Simulation summary

amorphous InGaZnO4 of low density (5.24 g/cm³), O atom (bonded to 2 Ga and 1 Zn at 1.79 to 1.91 Å), defect-free, quenched sample 3 | HSE06 on r2SCAN geometries (remark: such values missed their lab check; a learned potential made the glass) | quadrupole coupling C_Q of ¹⁷O: 3.79 MHz